A substitutional Si impurity at the Ga site adjacent to a substitutional Si impurity at the Ga site in InGaZnO₄ (P2/m) (Ga and Zn ordered in rows, charge +2, Ci but nearly C2h symmetry) was studied in HSE06 at r2SCAN's lattice, where its d_avg(Si–O) for the second of two defect Si atoms (4 O neighbors) equals 1.651 Å and its average distance between one of the two defect Si atoms and 4 neighboring O atoms equals 1.650 Å.